Simulation summary

Formula; System; Functional; Remark; Result
the gas-phase ion-pair formation e⁻ + GaCl(NMe2) → Ga(NMe2)⁺ + Cl⁻ + e⁻; -; B2GP-PLYP-D3(BJ)//ωB97X-D3(BJ); not checked against measurements; thermochemical threshold energy at 0 K 6.38 eV
PtF3 adsorbed on Si-terminated PtSi(011) (axes b < a < c); -; rev-vdW-DF2; some starts fell apart, so it may be short-lived; "zero-point energy change on adsorption 0.03 eV; net Bader charge on the adsorbate -1.60 e; work function change on adsorption (one adsorbate per 1.58 nm²) 0.79 eV; highest harmonic wavenumber of the adsorbate 543 cm-1"
wurtzite AlN with Sc on 16.7% of the cation sites; (0001) film at +3% biaxial strain, one quasi-random Al40Sc8N48 cell; LDA; the same calculation in r2SCAN+rVV10 missed its lab check; electromechanical coupling kt² 32.4 %
reaction MnBr(CO)5(g) → Mn(CO)5(g) + Br(g); -; PBE0-D3(BJ)//ωB97X-D3(BJ); not checked against measurements; bond dissociation energy at 0 K 2.66 eV
a-InGaZnO4 (cooling rate 270 K/ps); "O atom (bonded to 2 In and 2 Zn; 3.61 Å from the defect) at an O vacancy (charge +2; the missing O was bonded to 1 In, 1 Ga and 1 Zn; nearest metals In at 2.6 Å, Zn at 2.7 Å, Zn at 2.8 Å, Ga at 2.9 Å and In at 3.1 Å)"; LAK on r2SCAN geometries; "such values missed their lab check; a learned potential made the glass; includes a lasting rearrangement of the glass"; quadrupole coupling C_Q of ¹⁷O 2.61 MHz
amorphous indium gallium zinc oxide with an atomic ratio of In:Ga:Zn = 1:3:2; "O atom (neighbours Ga at 1.93 Å (which has 4 O), Ga at 1.96 Å (3 O), Ga at 2.01 Å (4 O), In at 2.41 Å (5 O); 2.36 Å from the defect) at an O vacancy (charge 0; the missing O was bonded to 3 Ga; nearest metals Ga at 1.4 Å, Ga at 1.7 Å, Ga at 2.1 Å, Ga at 3.5 Å and Ga at 3.5 Å)"; r2SCAN; "not checked against measurements; a learned potential made the glass; with the core hole its sign may differ"; "initial-state O 1s binding-energy shift (relative to its element's mean in the defect-free film) 1.01 eV; initial-state O 1s binding-energy shift (relative to the same atom without the defect) 0.84 eV"
clean copper (111) surface; "tetrakis(dimethylamido)hafnium adsorbed on a full inhibitor layer of pyridine (bound by pyridine → C5H4N* + ½ H2; 4.7 per nm²), less one molecule per cell,, 1.48 nm² cell"; r2SCAN+rVV10; -; "shortest distance from the molecule's H to the surface's Cu 2.67 Å; height of the precursor's Hf above the undisturbed layer's top heavy atom 2.0 Å; net Bader charge of the adsorbed molecule -0.02 e"
HCl adsorbate on the Ni/Si-terminated NiSi(111) facet; -; rev-vdW-DF2; -; "zero-point energy change on adsorption 0.02 eV; net Bader charge on the adsorbate -0.06 e; work function change on adsorption (one adsorbate per 1.16 nm²) 0.16 eV; highest harmonic wavenumber of the adsorbate 2444 cm-1"